Simulation summary

## PtSn4S10 (P-3m1)
HSE06 hybrid DFT results
remark: doubtful: it includes the strain energy of another functional's geometry
E_form: -0.39 eV atom⁻¹

## O3SnSr (P4/mbm)
r2SCAN meta-GGA results
E_form: -2.50 eV atom⁻¹

## HfO6SrTi2 (P4/mmm)
DFT (PBEsol) results
E_form: -2.83 eV atom⁻¹

## Fe2Ga5InTi8 (I4/mmm)
DFT (PBEsol) results
E_form: -0.43 eV atom⁻¹

## Rh2ScTe2Y (P-4m2)
DFT (PBEsol) results
E_form: -1.11 eV atom⁻¹

## Li4Co3IrTe8 (R-3m)
HSE06 hybrid DFT results
remark: doubtful: it includes the strain energy of another functional's geometry
E_form: -0.40 eV atom⁻¹

## Hg2PbSe5Zn2 (R3m)
DFT-LDA results
E_form: -0.31 eV atom⁻¹

## S2Te4V3 (P3m1)
rev-vdW-DF2 results
E_form: -0.47 eV atom⁻¹

## ordered In0.5Al0.5As (P3m1)
rSCAN results
E_form: -0.49 eV atom⁻¹

## Ta5Sb (P-62m)
DFT (PBEsol) results
E_form: 0.17 eV atom⁻¹

## CoCu2Ni2Rh (Cm)
DFT (PBEsol) results
E_form: 0.08 eV atom⁻¹

## Sc3Au2Zn2Sn2 (Cm)
vdW-DF3-opt2 results
E_form: -0.60 eV atom⁻¹

## Sr2YO3F (P4/nmm)
DFT (PBEsol) results
E_form: -3.23 eV atom⁻¹

## CuPd2Sn (P4/mmm)
DFT (PBEsol) results
E_form: -0.36 eV atom⁻¹

## Ca2OSe (P4/nmm)
DFT (PBEsol) results
E_form: -2.46 eV atom⁻¹

## Cd5Hg3S7Te (Cm)
HSE06 hybrid DFT results
E_form: -0.52 eV atom⁻¹